First-principles data

TeCl2 (P42/mnm) by LDA => hole mass (harmonic mean over directions) 1.146 m_e
Mg2Na4S3Se (Fmm2) by PBEsol => volume 25 Å³/atom
C3Si2Ti (P3m1) by PBEsol => elastic constant C33 397.3 GPa, elastic constant C44 40.25 GPa
Pd5AuSn2 (Amm2) by PBEsol => lattice constant a 4.630 Å, lattice constant b 5.723 Å, lattice constant c 9.701 Å, density 12.49 g/cm³, mean distance to the nearest neighbour 2.783 Å
TaNb5P6 (Imm2), +2.4% biaxial strain in the (010) plane by PET-OMAD-S (machine-learned potential) => volume 16 Å³/atom
B2CrY2 (P4_2/mnm) by PBE => magnetic moment 0.0 μB/atom
lithium orthosilicate (Cmcm) by MACE-MPA-0 (machine-learned potential) => lowest optical phonon at the zone centre (negative if imaginary) 91.18 cm⁻¹
CN2Ta2Zr (Cm) by PBE => density of states within about 0.4 eV of the Fermi level 0.413 states/eV per atom
antifluorite magnesium silicide by B3LYP => calculated band gap 1.1 eV [experiment: band gap 0.78 eV (0 K)]
Lu2MnO6Pt (P2_1/c) by PBE+U => largest spin moment on one atom 4.520 μB
Cd2S5SeTe2Zn6 (Cmm2), +2% biaxial strain in the (001) plane by PBE => calculated smallest direct gap 0.897 eV
zinc-blende SiGe (F-43m) by WC => shear modulus (Hill average) 56.32 GPa, Young's modulus (Hill average) 137.4 GPa, elastic constant C11 137.8 GPa, elastic constant C12 53.72 GPa, elastic constant C44 68.54 GPa
CoRu (P3m1) by MACE-MPA-0 (machine-learned potential) => volume 13 Å³/atom
Ag3Cu3In2 (Pmm2) by LDA => density of states within about 0.2 eV of the Fermi level 0.338 states/eV per atom
Cd5S2SeTe2 (R3m), -0.75% uniaxial strain along [0001] by PET-MAD-S 1.6 (machine-learned potential) (remark: without LO-TO splitting) => highest zone-center phonon 281 cm-1
C5Nb4Ti4 (Cm) by PBEsol => formation energy -0.7 eV/atom